Relaxed structures from a DFT study of interstitial N near the interface of amorphous Al2O3 on amorphous InGa3Zn2O8

They can include metastable forms and reference structures, such as a clean host or a free molecule. Learned potentials proposed many of the starting structures, and made any amorphous part.

A periodic cell (Al52Ga30In10NO158Zn20, charge +2, net moment 1 μB), relaxed in r2SCAN:
271
Lattice="11 0 0 0 11 0 0 0 25.3497" pbc="T T T"
O 7.866 9.3 0.232
O 0.339 10.023 0.285
In 2.409 3.892 0.383
Zn 7.297 0.129 0.645
Zn 3.573 0.723 0.662
O 5.683 7.146 0.786
Ga 5.519 5.164 0.894
Ga 3.542 7.366 0.95
Ga 9.627 9.171 0.959
O 5.795 3.109 1.109
O 3.683 5.457 1.102
O 8.223 6.33 1.062
O 1.666 7.902 1.23
O 8.917 3.74 1.537
In 0.311 6.37 1.531
O 0.147 1.187 1.661
O 2.97 2.326 1.667
Zn 10.756 3.06 1.671
O 3.359 10.158 1.715
N 8.994 5.896 1.81
Zn 1.499 9.849 1.871
O 8.94 10.6 2.144
O 6.175 0.306 2.205
O 0.81 4.491 2.412
O 10.018 7.957 2.382
Ga 5.992 2.068 2.591
O 4.051 7.828 2.72
O 6.083 5.356 2.76
Ga 10.269 0.454 3.134
Zn 7.965 4.29 3.242
Ga 5.737 7.208 3.188
O 7.347 8.035 3.266
Ga 2.821 2.057 3.45
Ga 3.917 9.9 3.431
In 7.289 10.086 3.536
O 0.477 10.008 3.594
O 7.389 2.503 3.702
O 4.658 2.566 3.84
O 1.008 6.767 3.805
Zn 4.768 4.591 3.937
Ga 10.923 8.254 3.961
O 2.945 0.394 4.122
Ga 1.309 4.799 4.155
Zn 2.906 7.142 4.235
O 10.073 1.886 4.282
Zn 8.464 7.105 4.447
O 5.435 9.801 4.444
O 1.805 2.955 4.643
O 3.121 5.24 4.686
O 8.543 5.287 4.731
O 8.687 10.759 4.942
O 2.954 8.929 4.956
Ga 8.329 1.644 5.09
O 5.174 7.19 5.061
Zn 1.703 10.463 5.174
O 9.883 8.01 5.468
Ga 5.368 2.439 5.595
O 5.867 4.212 5.649
O 6.622 1.165 5.927
Zn 10.709 2.882 5.872
O 0.524 4.693 5.866
Ga 4.604 8.816 5.937
Zn 4.773 5.878 6.365
O 8.765 2.802 6.53
In 2.41 3.824 6.632
In 7.715 4.814 6.621
O 0.55 10.239 6.648
In 9.2 9.684 6.721
O 3.987 2.387 6.79
Zn 10.761 6.253 6.761
O 4.502 10.438 6.948
O 7.139 9.225 7.166
Ga 6.28 10.837 7.202
O 1.415 7.037 7.369
O 0.932 2.414 7.482
O 9.211 5.771 7.649
O 6.246 6.084 7.641
O 3.659 5.082 7.748
O 4.214 8.055 7.749
Zn 1.459 0.528 7.846
Ga 0.905 8.702 7.758
O 9.021 0.246 8.165
O 10.148 8.675 8.362
Ga 4.484 1.903 8.495
In 8.085 2.134 8.513
O 6.167 1.119 8.604
Zn 2.925 6.708 8.722
Ga 3.872 9.806 8.657
O 7.131 3.998 8.764
In 6.2 7.869 8.775
O 2.019 9.596 8.848
O 3.188 0.73 8.932
Ga 5.399 4.854 8.906
Ga 0.383 2.734 9.267
Zn 8.843 5.084 9.401
O 9.646 3.205 9.57
O 5.471 9.684 9.638
O 4.563 3.294 9.687
O 0.296 0.888 9.789
O 1.648 3.961 9.807
Ga 9.522 7.877 9.877
Ga 9.629 10.971 9.91
O 4.844 6.31 9.957
O 7.79 7.322 9.97
Zn 1.977 0.075 10.42
O 10.064 6.24 10.492
Zn 6.3 0.197 10.551
O 8.191 1.015 10.585
O 2.077 6.959 10.568
Ga 3.113 3.345 10.829
O 9.843 9.443 10.956
In 0.796 5.4 11.213
O 3.039 9.78 11.297
O 2.484 1.762 11.528
In 9.172 2.589 11.719
Zn 7.893 6.334 11.751
Ga 4.473 6.363 11.773
Ga 2.212 8.286 11.88
O 5.324 1.008 12.026
O 0.015 3.54 12.044
O 3.532 4.688 12.032
O 8.171 4.443 12.087
O 6.11 6.9 12.401
Zn 3.715 0.113 12.551
O 10.301 1.035 12.788
Ga 1.084 1.528 12.777
Ga 9.884 9.091 12.829
O 3.503 7.46 12.961
O 8.52 7.844 12.963
O 0.654 8.325 12.983
O 0.711 5.636 13.307
Ga 6.187 1.85 13.379
O 1.976 0.026 13.469
Ga 6.755 8.243 13.532
O 8.034 2.1 13.609
O 5.984 3.663 13.64
Al 0.16 4.059 13.826
Zn 4.104 4.119 13.758
Al 7.817 4.091 13.8
O 6.564 10.037 13.754
O 1.363 2.775 14.035
Al 0.738 7.067 14.274
O 9.725 10.017 14.413
Ga 9.451 0.928 14.571
O 9.536 4.024 14.557
O 7.503 5.598 14.77
Al 3.766 7.5 14.808
O 4.216 5.697 14.994
O 5.523 1.355 15.091
O 5.787 7.609 15.076
O 3.399 9.306 15.066
Al 2.018 10.457 15.117
O 2.118 6.822 15.283
O 10.354 7.276 15.306
Al 6.487 10.84 15.295
O 3.309 3.425 15.499
Al 5.887 5.78 15.609
Al 8.797 6.481 15.697
Al 1.498 2.497 15.807
Al 2.549 5.129 15.838
O 8.084 0.355 15.899
O 10.561 1.899 15.867
O 0.832 4.287 15.879
Al 9.971 8.986 15.913
O 2.315 0.934 16.025
O 0.698 9.641 16.03
Al 4.818 2.69 16.144
O 8.295 8.206 16.067
Al 9.865 3.573 16.359
O 5.856 4.115 16.465
O 5.771 9.806 16.506
Al 6.622 8.211 16.71
Al 4.102 9.363 16.711
O 8.167 2.864 16.924
O 9.053 5.185 16.913
O 4.112 7.647 16.984
O 6.742 6.362 17.165
Al 7.388 4.411 17.334
Al 8.051 1.207 17.457
O 4.375 1.923 17.632
O 2.647 5.299 17.584
O 2.946 10.178 17.64
O 1.619 2.56 17.754
Al 1.19 9.608 17.766
Al 2.746 1.008 17.887
Al 2.94 6.974 18.11
O 10.274 9.108 18.13
O 10.395 3.474 18.205
O 1.474 7.942 18.24
O 6.623 0.619 18.33
Al 1.28 4.332 18.321
O 6.946 8.542 18.436
O 9.439 0.816 18.487
Al 0.004 1.805 18.527
O 0.98 0.215 18.571
O 0.212 5.715 18.653
Al 7.345 6.844 18.895
Al 9.552 5.046 18.977
Al 10.837 7.432 18.98
O 7.61 4.728 19.07
O 9.079 6.847 19.102
Al 5.192 1.532 19.172
Al 6.475 10.06 19.346
Al 9.539 10.245 19.345
O 4.833 9.343 19.636
O 3.47 0.914 19.65
O 3.582 6.792 19.725
O 2.004 4.23 20.034
O 6.065 6.426 20.048
O 6.001 2.894 20.105
O 8.04 10.044 20.233
O 0.549 1.91 20.25
Al 6.216 4.688 20.447
Al 1.084 0.157 20.456
O 5.771 0.435 20.62
Al 5 7.81 20.587
O 2.186 9.726 20.58
O 0.252 7.488 20.714
Al 3.864 10.447 20.656
O 9.832 4.717 20.761
Al 3.049 5.492 20.759
O 10.53 10.337 20.77
Al 1.42 3.038 21.227
Al 6.567 1.799 21.434
O 4.477 4.625 21.372
Al 1.826 8.142 21.526
Al 0.195 5.807 21.566
O 6.338 8.491 21.636
O 3.704 8.19 21.85
O 8.276 2.19 21.92
O 1.956 6.27 21.884
Al 7.717 9.456 21.874
Al 8.837 3.949 22.002
O 7.255 4.798 21.963
O 2.818 2.423 22.174
O 1.118 0.396 22.259
O 0.632 4.043 22.399
O 3.991 10.893 22.495
Al 4.199 3.412 22.623
Al 10.752 10.167 22.57
O 9.231 9.022 22.713
O 5.686 2.436 22.847
O 7.177 10.959 22.884
Al 2.577 0.848 23.018
O 10.26 6.062 23.054
O 0.934 8.838 23.053
Al 8.484 1.149 23.386
Al 6.699 5.751 23.356
Al 4.303 7.863 23.437
O 5.126 6.361 23.502
Al 5.446 10.692 23.5
Al 9.46 7.489 23.612
O 10.043 0.467 23.83
O 9.258 3.83 23.774
Al 10.992 4.372 23.991
O 7.739 7.07 23.952
O 5.467 9.064 24.163
O 4.038 3.446 24.396
O 2.989 7.998 24.602
O 2.136 0.769 24.691
Al 5.609 2.521 24.719
O 7.638 1.81 24.844
O 6.687 4.573 24.761
Al 1.171 8.456 24.801
O 5.22 0.766 24.903
O 0.424 2.832 25.038
Al 6.693 8.103 25.018
O 0.954 5.341 25.139
O 10.381 7.791 25.105
Al 0.397 0.929 25.178
Ga 8.191 3.56 25.252

A periodic cell (Al52Ga30In10NO158Zn20, charge +2, net moment 1 μB), relaxed in r2SCAN:
271
Lattice="11 0 0 0 11 0 0 0 25.3497" pbc="T T T"
O 7.909 9.295 0.206
In 2.438 3.896 0.332
O 0.331 10.04 0.268
Zn 7.368 0.129 0.672
Zn 3.588 0.774 0.665
O 8.962 5.884 0.734
Ga 5.559 5.112 0.928
O 6.114 7.004 0.948
O 3.717 5.498 1.036
Ga 3.352 7.347 0.994
Ga 9.63 9.144 0.978
O 5.749 3.094 1.126
O 1.586 7.945 1.256
In 0.248 6.38 1.499
O 8.875 3.454 1.593
N 8.171 5.94 1.59
O 0.202 1.147 1.681
O 2.943 2.376 1.672
Zn 10.776 3.023 1.696
O 3.342 10.196 1.702
Zn 1.474 10 1.866
O 8.94 10.578 2.146
O 6.192 0.312 2.192
O 9.965 7.863 2.401
O 0.636 4.55 2.46
Ga 5.961 2.063 2.608
O 4.096 7.838 2.626
O 5.982 5.272 2.831
Ga 10.243 0.457 3.139
Ga 5.779 7.157 3.057
Zn 7.995 4.203 3.172
O 7.315 8.07 3.344
Ga 3.893 9.934 3.418
Ga 2.775 2.083 3.454
O 0.442 10.004 3.584
In 7.258 10.102 3.562
O 7.303 2.496 3.788
O 1.083 6.798 3.8
O 4.618 2.528 3.867
Ga 10.96 8.242 3.937
Zn 4.712 4.558 4.011
O 2.865 0.405 4.084
Ga 1.253 4.848 4.168
Zn 2.995 7.137 4.23
O 10.04 1.893 4.268
Zn 8.557 7.067 4.293
O 5.395 9.877 4.453
O 1.732 2.976 4.624
O 8.557 5.253 4.625
O 3.073 5.215 4.728
O 2.941 8.953 4.911
O 8.683 10.76 4.942
O 5.073 7.205 4.994
Ga 8.321 1.64 5.115
Zn 1.671 10.459 5.168
O 9.908 7.989 5.441
Ga 5.377 2.419 5.604
O 5.846 4.202 5.693
Zn 10.716 2.893 5.845
O 0.498 4.72 5.883
Ga 4.587 8.845 5.912
O 6.637 1.165 5.998
Zn 4.776 5.93 6.364
O 8.772 2.825 6.522
In 7.715 4.831 6.55
In 2.407 3.852 6.612
Zn 10.743 6.3 6.738
In 9.181 9.655 6.698
O 0.546 10.249 6.659
O 3.966 2.385 6.779
O 4.49 10.451 6.957
O 7.123 9.213 7.166
Ga 6.272 10.826 7.252
O 1.4 7.051 7.385
O 0.929 2.43 7.469
O 9.178 5.803 7.598
O 6.255 6.099 7.618
O 3.668 5.097 7.74
O 4.205 8.062 7.729
Zn 1.46 0.551 7.835
Ga 0.897 8.718 7.771
O 8.986 0.24 8.138
O 10.132 8.692 8.359
Ga 4.462 1.911 8.485
In 8.064 2.141 8.482
O 6.145 1.125 8.636
Zn 2.926 6.719 8.705
Ga 3.857 9.806 8.655
O 7.123 4.008 8.751
In 6.195 7.867 8.767
O 3.169 0.739 8.938
Ga 5.396 4.858 8.876
O 2.013 9.592 8.872
Ga 0.369 2.746 9.25
Zn 8.828 5.093 9.344
O 9.627 3.209 9.54
O 5.462 9.684 9.628
O 4.555 3.302 9.677
O 0.282 0.895 9.771
O 1.65 3.965 9.786
O 4.853 6.313 9.943
Ga 9.51 7.881 9.871
Ga 9.621 10.963 9.873
O 7.783 7.318 9.969
Zn 1.958 0.089 10.426
O 10.069 6.234 10.44
Zn 6.285 0.201 10.55
O 8.189 1 10.573
O 2.097 6.974 10.562
Ga 3.111 3.353 10.82
O 9.845 9.447 10.947
In 0.805 5.422 11.163
O 3.027 9.803 11.314
O 2.477 1.782 11.549
In 9.146 2.57 11.685
Zn 7.888 6.32 11.739
Ga 4.477 6.363 11.758
Ga 2.222 8.295 11.883
O 5.323 1.013 12.031
O 0.004 3.53 11.956
O 3.528 4.694 12.026
O 8.199 4.441 12.106
O 6.113 6.889 12.399
Zn 3.711 0.13 12.558
O 10.309 1.073 12.808
Ga 1.095 1.554 12.812
Ga 9.887 9.084 12.818
O 8.525 7.836 12.947
O 3.51 7.456 12.956
O 0.661 8.32 12.981
O 0.667 5.632 13.273
Ga 6.187 1.856 13.381
O 1.976 0.054 13.489
Ga 6.762 8.235 13.526
O 8.035 2.106 13.611
O 5.987 3.668 13.637
Al 0.077 4.05 13.68
O 6.575 10.03 13.75
Zn 4.109 4.131 13.753
Al 7.823 4.082 13.81
O 1.297 2.846 14.07
Al 0.735 7.048 14.261
O 9.736 10.014 14.399
Ga 9.459 0.929 14.577
O 9.559 4.026 14.571
O 7.515 5.59 14.775
Al 3.768 7.485 14.803
O 4.231 5.692 15.002
O 5.53 1.35 15.089
O 5.798 7.603 15.073
O 3.388 9.293 15.056
Al 2.014 10.454 15.127
O 2.118 6.783 15.261
O 10.359 7.264 15.3
Al 6.498 10.836 15.288
O 3.312 3.418 15.489
Al 5.901 5.773 15.615
Al 8.805 6.471 15.709
Al 1.475 2.496 15.84
O 8.095 0.346 15.896
O 10.564 1.89 15.881
Al 2.577 5.117 15.871
Al 9.975 8.977 15.897
O 2.311 0.935 16.024
O 0.695 9.633 16.035
Al 4.821 2.685 16.143
O 0.872 4.268 16.122
O 8.303 8.2 16.062
Al 9.892 3.568 16.384
O 5.866 4.106 16.468
O 5.775 9.805 16.497
Al 6.626 8.208 16.704
Al 4.106 9.361 16.692
O 8.176 2.851 16.92
O 9.06 5.173 16.921
O 4.125 7.649 16.98
O 6.755 6.359 17.166
Al 7.399 4.393 17.341
Al 8.07 1.196 17.458
O 4.378 1.911 17.626
O 2.717 5.305 17.611
O 2.952 10.167 17.632
O 1.623 2.51 17.797
Al 1.19 9.589 17.772
Al 2.748 0.992 17.896
Al 2.973 6.979 18.13
O 10.285 9.082 18.146
O 10.376 3.442 18.24
Al 1.275 4.329 18.228
O 1.492 7.927 18.244
O 6.635 0.613 18.326
O 6.96 8.543 18.425
O 9.445 0.788 18.499
O 0.987 0.181 18.594
Al 0.013 1.786 18.564
O 0.215 5.7 18.646
Al 7.357 6.844 18.893
Al 9.563 5.027 18.996
Al 10.851 7.413 18.987
O 7.616 4.712 19.078
O 9.087 6.831 19.121
Al 5.197 1.527 19.164
Al 6.489 10.057 19.337
Al 9.546 10.217 19.358
O 3.487 0.893 19.649
O 4.87 9.32 19.684
O 3.597 6.805 19.751
O 2.006 4.224 20.01
O 5.989 2.896 20.102
O 6.083 6.427 20.052
O 8.04 10.007 20.247
O 0.557 1.876 20.28
Al 1.105 0.123 20.47
Al 6.23 4.688 20.451
O 5.781 0.432 20.613
Al 5.017 7.791 20.634
O 2.226 9.699 20.601
Al 3.051 5.476 20.744
O 0.274 7.463 20.721
Al 3.896 10.447 20.671
O 9.843 4.7 20.78
O 10.544 10.313 20.777
Al 1.442 3.03 21.207
Al 6.563 1.798 21.424
O 4.493 4.649 21.398
Al 1.853 8.114 21.541
Al 0.223 5.778 21.566
O 6.345 8.433 21.724
O 8.272 2.163 21.909
O 1.976 6.245 21.891
O 3.729 8.135 21.91
Al 7.718 9.424 21.891
Al 8.836 3.918 22.002
O 7.261 4.788 21.974
O 2.842 2.396 22.15
O 1.145 0.359 22.272
O 0.672 4.022 22.404
O 4.019 10.862 22.517
Al 4.21 3.395 22.608
Al 10.762 10.153 22.572
O 9.245 9 22.71
O 5.696 2.432 22.834
O 7.176 10.916 22.896
Al 2.603 0.832 23.02
O 10.312 6.039 23.072
O 0.942 8.822 23.053
Al 8.478 1.114 23.372
Al 6.736 5.702 23.406
Al 4.326 7.85 23.503
Al 9.505 7.473 23.599
Al 5.46 10.663 23.552
O 5.202 6.385 23.696
O 10.05 0.463 23.812
O 9.278 3.802 23.763
Al 0.003 4.37 23.981
O 7.81 7.01 23.983
O 5.477 9.041 24.267
O 4.051 3.448 24.375
O 2.975 8.002 24.636
O 2.144 0.786 24.692
Al 5.651 2.541 24.707
O 7.638 1.77 24.826
O 6.707 4.457 24.751
Al 1.158 8.5 24.807
O 5.21 0.792 24.899
Al 6.762 8.059 25.024
O 0.417 2.83 25.051
O 10.408 7.814 25.094
Al 0.401 0.937 25.162
O 0.969 5.331 25.153
Ga 8.254 3.495 25.266

A periodic cell (Al52Ga30In10NO158Zn20, charge +3), relaxed in r2SCAN:
271
Lattice="11 0 0 0 11 0 0 0 25.3497" pbc="T T T"
In 2.504 3.982 0.142
O 7.809 9.293 0.241
O 0.301 9.982 0.269
Zn 7.106 0.073 0.619
Zn 3.513 0.831 0.671
O 5.621 7.141 0.704
Ga 5.511 5.205 0.939
Ga 3.526 7.386 0.945
O 3.642 5.475 1.047
Ga 9.556 9.123 1.012
O 5.744 3.156 1.098
O 8.065 6.055 1.088
O 8.951 4.09 1.316
O 1.623 7.89 1.252
N 9.015 5.459 1.442
O 0.065 1.113 1.63
O 2.68 2.485 1.704
Zn 0.483 2.932 1.686
In 0.248 6.373 1.652
O 3.318 10.284 1.737
Zn 1.474 9.879 1.844
O 8.93 10.539 2.18
O 6.211 0.427 2.271
O 9.937 7.88 2.485
Ga 6.176 2.221 2.61
O 4.032 7.92 2.692
O 0.214 4.457 2.781
O 5.943 5.479 2.763
Ga 10.215 0.448 3.165
Ga 5.688 7.269 3.245
O 7.305 8.069 3.254
Ga 3.902 9.956 3.434
Ga 2.913 2.132 3.503
O 7.666 2.575 3.598
Zn 9.279 3.792 3.569
O 0.481 10.038 3.593
In 7.278 10.112 3.56
O 4.749 2.613 3.818
O 1.032 6.775 3.807
Zn 4.79 4.642 3.979
Ga 10.961 8.292 4.002
Zn 8.601 7.014 4.096
O 2.979 0.466 4.16
Zn 2.93 7.183 4.235
O 10.119 1.997 4.274
Ga 1.293 4.83 4.277
O 5.421 9.814 4.444
O 1.862 3.005 4.686
O 3.112 5.284 4.685
O 8.751 5.257 4.654
O 2.925 8.985 4.947
O 8.768 10.818 4.902
Ga 8.31 1.648 5.114
O 5.089 7.234 5.08
Zn 1.705 10.538 5.18
O 9.878 7.999 5.452
Ga 5.354 2.474 5.622
O 5.895 4.233 5.663
O 6.602 1.165 5.847
Zn 10.713 2.871 6.04
O 0.535 4.687 5.984
Ga 4.561 8.865 5.954
Zn 4.768 5.913 6.387
O 8.76 2.817 6.519
In 7.745 4.886 6.531
O 0.544 10.262 6.637
In 2.409 3.833 6.731
Zn 10.739 6.33 6.735
In 9.212 9.674 6.701
O 3.995 2.407 6.821
O 4.496 10.479 6.96
O 7.151 9.263 7.136
Ga 6.28 10.86 7.186
O 1.425 7.067 7.352
O 0.949 2.395 7.544
O 9.208 5.787 7.622
O 6.268 6.117 7.618
O 3.682 5.109 7.77
O 4.212 8.095 7.764
Ga 0.917 8.728 7.752
Zn 1.461 0.513 7.902
O 9.049 0.272 8.133
O 10.159 8.697 8.361
Ga 4.511 1.923 8.527
In 8.095 2.156 8.518
O 6.195 1.145 8.569
Zn 2.942 6.745 8.719
Ga 3.883 9.844 8.688
O 7.149 4.024 8.753
In 6.217 7.89 8.767
O 2.018 9.652 8.834
Ga 5.439 4.88 8.909
O 3.225 0.754 8.988
Ga 0.396 2.741 9.346
Zn 8.841 5.1 9.373
O 9.648 3.213 9.554
O 5.502 9.707 9.63
O 4.596 3.321 9.704
O 0.307 0.891 9.825
O 1.69 3.977 9.783
Ga 9.533 7.886 9.874
Ga 9.643 10.962 9.88
O 4.871 6.334 9.951
O 7.803 7.324 9.96
Zn 2.001 0.121 10.474
O 10.086 6.242 10.452
Zn 6.325 0.191 10.569
O 8.202 1.001 10.569
O 2.098 7.003 10.55
Ga 3.141 3.365 10.84
O 9.853 9.449 10.95
In 0.832 5.439 11.166
O 3.062 9.794 11.299
O 2.49 1.805 11.569
In 9.151 2.571 11.704
Zn 7.902 6.334 11.746
Ga 4.491 6.378 11.77
O 0.018 3.538 11.931
Ga 2.229 8.305 11.893
O 5.332 1.014 12.02
O 3.528 4.719 12.034
O 8.203 4.447 12.096
O 6.126 6.898 12.4
Zn 3.751 0.092 12.586
O 10.32 1.085 12.819
Ga 1.112 1.549 12.833
Ga 9.892 9.087 12.822
O 8.527 7.846 12.95
O 3.515 7.465 12.962
O 0.667 8.325 12.983
O 0.668 5.636 13.271
Ga 6.182 1.865 13.378
O 1.996 0.043 13.485
Ga 6.763 8.241 13.533
O 8.031 2.109 13.605
O 5.984 3.677 13.62
Al 0.072 4.053 13.661
O 6.549 10.034 13.742
Zn 4.106 4.139 13.76
Al 7.817 4.091 13.802
O 1.288 2.855 14.075
Al 0.732 7.051 14.265
O 9.731 10.02 14.398
Ga 9.453 0.932 14.583
O 9.558 4.027 14.557
O 7.509 5.594 14.769
Al 3.764 7.491 14.816
O 4.225 5.696 15.007
O 5.516 1.355 15.081
O 5.791 7.606 15.074
O 3.385 9.297 15.063
Al 2.009 10.455 15.135
O 2.113 6.785 15.267
O 10.351 7.269 15.295
Al 6.481 10.839 15.284
O 3.302 3.423 15.49
Al 5.896 5.775 15.613
Al 8.797 6.476 15.705
Al 1.462 2.501 15.846
O 8.081 0.346 15.889
O 10.556 1.892 15.886
Al 2.574 5.12 15.876
Al 9.966 8.98 15.896
O 2.296 0.942 16.024
O 0.684 9.638 16.039
Al 4.808 2.685 16.144
O 0.864 4.269 16.138
O 8.293 8.205 16.056
Al 9.882 3.57 16.376
O 5.857 4.104 16.461
O 5.763 9.806 16.496
Al 6.618 8.211 16.699
Al 4.094 9.366 16.707
O 8.167 2.848 16.904
O 9.05 5.173 16.912
O 4.111 7.651 16.982
O 6.75 6.357 17.161
Al 7.394 4.39 17.327
Al 8.051 1.195 17.451
O 4.363 1.909 17.624
O 2.707 5.305 17.618
O 2.927 10.174 17.63
O 1.606 2.51 17.81
Al 1.172 9.595 17.779
Al 2.731 0.997 17.9
Al 2.953 6.982 18.128
O 10.264 9.08 18.143
O 10.358 3.447 18.24
Al 1.247 4.337 18.209
O 6.618 0.603 18.32
O 1.478 7.935 18.253
O 6.949 8.541 18.422
O 9.42 0.79 18.498
O 0.954 0.186 18.605
Al 10.988 1.79 18.56
O 0.19 5.714 18.611
Al 7.34 6.846 18.886
Al 9.554 5.032 18.983
Al 10.831 7.414 18.981
O 7.612 4.691 19.068
O 9.066 6.827 19.131
Al 5.181 1.499 19.155
Al 6.465 10.046 19.332
Al 9.517 10.214 19.347
O 3.481 0.879 19.646
O 4.835 9.313 19.646
O 3.569 6.804 19.756
O 1.939 4.248 20.017
O 6.05 6.404 20.019
O 5.998 2.858 20.086
O 8.017 10.011 20.244
O 0.501 1.879 20.297
Al 6.209 4.662 20.394
Al 1.037 0.128 20.481
O 5.773 0.397 20.612
Al 4.992 7.782 20.602
O 2.155 9.714 20.588
Al 3.026 5.471 20.738
O 0.258 7.449 20.72
Al 3.841 10.407 20.657
O 9.858 4.705 20.781
O 10.491 10.293 20.788
Al 1.385 3.05 21.204
O 4.465 4.579 21.311
Al 6.577 1.757 21.393
Al 1.819 8.124 21.528
Al 0.221 5.792 21.591
O 6.343 8.407 21.669
O 8.27 2.155 21.91
Al 8.809 3.915 21.945
O 7.237 4.776 21.925
O 1.983 6.263 21.91
O 3.69 8.242 21.851
Al 7.694 9.415 21.876
O 2.781 2.374 22.121
O 1.074 0.334 22.294
O 0.683 4.051 22.445
Al 4.203 3.318 22.502
O 3.967 10.9 22.501
Al 10.716 10.107 22.578
O 9.193 8.975 22.741
O 5.681 2.361 22.81
O 7.157 10.926 22.896
Al 2.536 0.825 23.01
O 10.314 6.055 23.113
O 0.883 8.778 23.072
Al 6.633 5.752 23.284
Al 8.457 1.109 23.378
O 5.07 6.374 23.427
Al 4.263 7.885 23.436
Al 5.416 10.713 23.497
Al 9.444 7.454 23.646
O 9.257 3.825 23.713
O 10.005 0.434 23.832
Al 10.966 4.383 24.003
O 7.724 6.991 23.997
O 5.439 9.081 24.159
O 4.031 3.393 24.282
O 6.559 4.498 24.636
O 2.949 8.006 24.611
O 2.109 0.774 24.696
Al 5.613 2.553 24.682
O 7.624 1.818 24.84
Al 1.123 8.43 24.826
O 5.218 0.785 24.936
O 0.433 2.808 25.019
Al 6.662 8.091 24.991
Al 0.337 0.87 25.136
Ga 8.096 3.579 25.075
O 10.312 7.75 25.178
O 0.862 5.289 25.292
